Simulation summary

DFT (r2SCAN) run on ScNiCuZn (F-43m, #216) finished: average volume per atom = 13.9 Å3/atom